Computed values

Formula, Case, Method, Remark, Out-of-plane polarization in the film's middle as a share of the bulk's [%]
"shorted parallel-plate capacitor made of (0001)-oriented WZ GaN and (111)-oriented, nitrogen-terminated TiN electrodes", "t_FE = 8 cation layers, TiN (rock salt) strained to the FE, abrupt interfaces, single domain", r2SCAN+rVV10, not checked against measurements; the electrode is strained by up to 6.6%; an electrode reconstructed, 100
a shorted capacitor of wurtzite ZnO (0001) between Ta-ended TaN(111) electrodes, "8 cation planes thick, rock-salt TaN strained to fit the film, single domain", r2SCAN+rVV10, "not checked against measurements; an interface reacted; carriers spilled into the film in r2SCAN+rVV10, so barriers and fields reflect a pinned band edge, not the interface", 100